Relaxed structures from a DFT study of these cases:
- MoO2Cl2 adsorbed on a full inhibitor layer of iodoethane (bound by EtI → C2H5* + I*; 2.6 per nm²) on bare Mo(110)
- the reaction MoO2Cl2 → MoO2Cl* + Cl* at a full inhibitor layer of iodoethane (bound by EtI → C2H5* + I*; 2.6 per nm²) on bare Mo(110)
- MoO2Cl2 adsorbed on a full inhibitor layer of iodoethane (bound by EtI → C2H5* + I*; 2.6 per nm²), less one molecule per cell, on bare Mo(110)
- the reaction MoO2Cl2 → MoO2Cl* + Cl* at a full inhibitor layer of iodoethane (bound by EtI → C2H5* + I*; 2.6 per nm²), less one molecule per cell, on bare Mo(110)

They can include metastable forms and reference structures, such as a clean host or a free molecule. Learned potentials proposed many of the starting structures, and made any amorphous part.

A slab (C6Cl2H15I3Mo89O2), relaxed in r2SCAN+rVV10 with the first 44 atoms held:
117
Lattice="12.9631 0 0 -6.1003 11.8623 0 0 0 22.5" pbc="T T F"
Mo 6.482 0 6
Mo 9.15 0.539 6
Mo 11.819 1.078 6
Mo 1.525 1.618 6
Mo 4.194 2.157 6
Mo 6.863 2.696 6
Mo 9.532 3.235 6
Mo -0.762 3.774 6
Mo 1.906 4.314 6
Mo 4.575 4.853 6
Mo 7.244 5.392 6
Mo -3.05 5.931 6
Mo -0.381 6.47 6
Mo 2.288 7.01 6
Mo 4.957 7.549 6
Mo 7.625 8.088 6
Mo -2.669 8.627 6
Mo 0 9.166 6
Mo 2.669 9.706 6
Mo 5.338 10.245 6
Mo -4.957 10.784 6
Mo -2.288 11.323 6
Mo 0 0 8.223
Mo 2.669 0.539 8.223
Mo 5.338 1.078 8.223
Mo 8.007 1.618 8.223
Mo 10.676 2.157 8.223
Mo 0.381 2.696 8.223
Mo 3.05 3.235 8.223
Mo 5.719 3.774 8.223
Mo 8.388 4.314 8.223
Mo -1.906 4.853 8.223
Mo 0.763 5.392 8.223
Mo 3.431 5.931 8.223
Mo 6.1 6.47 8.223
Mo 8.769 7.01 8.223
Mo -1.525 7.549 8.223
Mo 1.144 8.088 8.223
Mo 3.813 8.627 8.223
Mo 6.482 9.166 8.223
Mo -3.813 9.706 8.223
Mo -1.144 10.245 8.223
Mo 1.525 10.784 8.223
Mo 4.194 11.323 8.223
Mo 6.485 -0.001 10.449
Mo 9.142 0.531 10.449
Mo 11.787 1.077 10.448
Mo 4.193 2.161 10.424
Mo 4.579 4.85 10.442
Mo -2.667 8.627 10.425
Mo -0.01 9.163 10.435
Mo 2.699 9.698 10.443
Mo 5.351 10.263 10.448
Mo -2.28 11.301 10.448
Mo 1.495 1.624 10.454
Mo 6.855 2.693 10.46
Mo 9.513 3.227 10.475
Mo -0.748 3.798 10.485
Mo 1.922 4.317 10.473
Mo 7.243 5.391 10.48
Mo 9.917 5.916 10.451
Mo -0.381 6.477 10.455
Mo 2.276 6.998 10.473
Mo 4.971 7.546 10.463
Mo 7.649 8.1 10.464
Mo -4.942 10.812 10.456
Mo 2.696 0.563 12.6
Mo 5.322 1.023 12.601
Mo 7.985 1.638 12.644
Mo 10.729 2.152 12.609
Mo 0.317 2.647 12.576
Mo 3.093 3.28 12.629
Mo 5.702 3.735 12.594
Mo -1.971 4.804 12.59
Mo 3.452 5.982 12.58
Mo 8.724 7.038 12.575
Mo -1.509 7.545 12.59
Mo 1.169 8.07 12.564
Mo 3.827 8.669 12.601
Mo 6.509 9.168 12.556
Mo -1.148 10.175 12.606
Mo 1.478 10.789 12.562
Mo 8.365 4.29 12.688
Mo 6.115 6.507 12.678
Mo -3.722 9.709 12.749
Mo 4.165 11.348 12.686
Mo 0.742 5.384 12.765
Mo -6.1 11.861 12.761
C 9.861 0.985 14.438
C 7.268 3.308 14.435
C 7.124 7.632 14.367
Cl 1.49 3.651 14.541
H 4.139 10.58 14.526
H 6.939 8.712 14.614
H 6.222 3.614 14.707
H 8.824 4.906 14.677
H 5.6 6.006 14.679
H 8.194 7.501 14.671
H 8.872 1.331 14.771
H 10.587 1.769 14.774
H 7.273 2.249 14.753
O -3.766 9.824 14.769
O -5.984 11.809 14.785
I 2.652 7.507 14.932
I -0.003 11.314 14.944
Mo -4.181 11.59 14.851
I -1.155 6.078 14.974
C 6.218 6.779 15.238
C 4.047 11.54 15.163
C 8.291 4.085 15.252
H 9.084 3.437 15.622
H 5.472 7.385 15.749
H 4.998 11.567 15.691
H 3.226 11.264 15.825
H 6.773 6.194 15.968
H 7.853 4.618 16.095
Cl 2.995 1.017 16.418
